Simulation summary

Compound; Symmetry; Theory; Volume [Å³ per atom]
Y₃Ge₄; No. 63; r2SCAN; 22.2